At the DFT-r2SCAN level, orthorhombic CaSrSi (space group Pnma) (+2% (001) biaxial strain, out-of-plane dimension fixed) shows a reciprocal of the direction-averaged inverse hole effective mass of 0.501 m_0, an elastic strain energy of 5.967 meV per atom and a mean in-plane stress (negative in compression) of 1.585 GPa.

According to RPBE, rhombohedral Zn₃CdMgS₅ (space group R3m) has a reciprocal of the direction-averaged inverse hole effective mass of 0.610 m_0.

According to DFT-r2SCAN, hexagonal GaInLu₂O₆ (space group P6̄m2) has a reciprocal of the direction-averaged inverse hole effective mass of 1.289 m_0.

According to DFT-PBEsol, monoclinic B₂Al₄PAs₅ (space group Cm) (remark: doubtful: the gap is so narrow that the bands may be inverted) has a reciprocal of the direction-averaged inverse hole effective mass of 0.299 m_0.

According to DFT-PBEsol, monoclinic Zn₃SnO₄ (space group Cm) (remark: doubtful) has a reciprocal of the direction-averaged inverse hole effective mass of 1.506 m_0.

According to DFT-PBE, monoclinic ordered Zr₀.₂₅Ti₀.₇₅O₂ (space group Pm) has a reciprocal of the direction-averaged inverse hole effective mass of 4.445 m_0.

According to DFT (LDA), a sheet of Bi2S3 (+1.5% uniaxial strain along a shortest lattice vector) (remark: doubtful) has a reciprocal of the direction-averaged inverse hole effective mass of 1.266 m_0.

At the GFN1-xTB (tight binding) level, W3MoS8 (space group Imm2) (-1% uniaxial strain along [100]) shows a reciprocal of the direction-averaged inverse hole effective mass of 0.763 m_0, an elastic strain energy of 0.996 meV per atom and a stress along the uniaxial loading direction (positive for tension) of -1.894 GPa.

At the DFT (LDA) level, rhombohedral GaAl₂InS₆ (space group R3) shows a reciprocal of the direction-averaged inverse hole effective mass of 0.617 m_0.

According to mBJ, w-BN (space group P63mc) has a reciprocal of the direction-averaged inverse hole effective mass of 0.712 m_0.

According to rev-vdW-DF2, rhombohedral GaIn₃Se₂S₂ (space group R3m) has a reciprocal of the direction-averaged inverse hole effective mass of 0.252 m_0.

According to DFT-PBEsol, CsKCdSe2 (space group P-4m2) has a reciprocal of the direction-averaged inverse hole effective mass of 1.127 m_0, a shear modulus (VRH average) of 8.61 GPa, an isotropic Young's modulus in the Voigt–Reuss–Hill (VRH) scheme of 23.31 GPa, an elastic modulus C11 of 36.10 GPa and an elastic modulus C12 of 20.11 GPa.